Simulation summary

tetragonal PtCo2Ir (I-4m2); SevenNet-l3i5 (machine-learned potential); formation energy from the elements -0.04 eV/atom
orthorhombic molybdenum diphosphide (MoP2) (Cmc2_1), (0 1 0) facet, 11.1 Å thick layer; r2SCAN meta-GGA; γ_surf 1.38 J/m^2
Ni4HfAs2, (001)-oriented film, with a thickness of about 8 Å, orientation given in the ordered crystal's own axes; GGA-PBE; cell parameter a 7.065 Å; mean nearest-neighbour distance 2.393 Å; vertical distance between the top and bottom atoms 6.076 Å
tetragonal B2PN (P-4m2), O_{P} defect, on 1 of 8 sublattice sites; B3LYP; calculated energy gap between occupied and unoccupied states 0.000 eV
monoclinic GaNaK2As2 (C2/c), Pb_{Ga} defect, on 1 of 4 sublattice sites; GGA-PBEsol (remark: doubtful); total spin moment per cell 0.194 μB; highest spin moment of any atom 0.017 μB
MgNiF4 (Cmmm); GGA-PBE; cell parameter a 6.621 Å; b 6.672 Å; length of lattice vector c 3.102 Å
orthorhombic NiCoGeSi (Pmc2_1); MACE-MPA-0 (machine-learned potential); bulk modulus B 165 GPa
rhombohedral Sn2ZnNiMg2 (R3m), (11-20) facet, 8.7 Å thick layer; DFT-LDA; work function 3.96 eV
trigonal Sc2Ge2Te5 (P-3m1), Ge_{Te}⁰ defect (next to 6 Ge), 36-site supercell; PW91; calculated max. energy gap near E_F 0.360 eV; calculated energy gap between occupied and unoccupied states 0.000 eV
trigonal Ga2SeS (P-3m1), v_{Ga}⁰ defect (next to 1 Ga and 3 Se), 32-atom supercell, referenced to the pure elements; PBE+D4 (remark: doubtful: it includes the strain energy of another functional's geometry); ΔE_f 2.92 eV
monoclinic Al3In5P3Sb5 (Pm); GGA-PBEsol; formation energy from the elements -0.12 eV/atom
rhodium (Rh), (111)-oriented film, ~9 Å thick, outermost Rh replaced by Co; WC; DOS near E_F (about ±0.2 eV) 1.696 states/eV per atom; spin polarisation in the vicinity of the Fermi level -27.15 %; highest spin moment of any atom 2.001 μB
cubic RuNiCo6Si16 (Fm-3m); GGA-PBEsol; crystallographic density D_x 5.159 g/cm^3; mean nearest-neighbour distance 2.313 Å; cell parameter a 10.74 Å; average distance from Ni to its 8 nearest neighbors 2.342 Å; average distance from Ru to its 8 nearest neighbors 2.405 Å
rhombohedral ZnCdTe2 (R3m), (11-20) facet, 9.0 Å thick layer; GGA-PBEsol (remark: doubtful: it includes the strain energy of another functional's geometry); γ_surf 0.27 J/m^2
HfSSe, S_{Se}⁰ defect in a sheet, +2.4% in-plane biaxial strain, 36-atom supercell; HSE03; calculated max. energy gap near E_F 1.674 eV; calculated energy gap between occupied and unoccupied states 1.674 eV
Pt4CuAl10 (I4/mmm), neutral Al vacancy (site 2 of 3), 30-atom cell; GGA-PBE; DOS near E_F (about ±0.4 eV) 0.396 states/eV per atom
C49 TiSi2 (Cmcm), (001) surface, 5.3 Å film; GGA-PBEsol; DOS near E_F (about ±0.2 eV) 0.441 states/eV per atom
hexagonal PtBaSb (P-6m2), (11-20) facet, 6.9 Å thick layer; PET-MAD-S 1.6 (machine-learned potential); γ_surf 0.78 J/m^2
hexagonal HgZnPd6 (P-6m2); MS2 (remark: doubtful: it includes the strain energy of another functional's geometry); formation energy from the elements -0.19 eV/atom
orthorhombic TiGeO4 (Cmmm), (0 1 0) facet, 6.4 Å thick layer; DFT-LDA; conduction band minimum below the vacuum level 6.55 eV
cubic aluminum nitride (F-43m), Ge_{N} defect, on 1 of 16 sublattice sites; r2SCAN meta-GGA; calculated max. energy gap near E_F 1.571 eV; calculated energy gap between occupied and unoccupied states 0.000 eV; vs measured: undoped AlN (zincblende, F-43m): band gap = 5.34 eV
BeCdSn2P4 (I-4), (100) surface, 14.2 Å film; HSE06@PBE; ionization potential 5.03 eV
TaTi3O8 (Pmmm); GGA-PBEsol; atomic volume 10.7 Å^3/atom
cubic potassium hexachlorotungstate(IV) (K2WCl6) (Fm-3m); SevenNet-l3i5 (machine-learned potential); formation energy from the elements -1.41 eV/atom; vs measured: formation enthalpy = -1380 kJ/mol, or -1.589 eV/atom (single crystal, 298 K)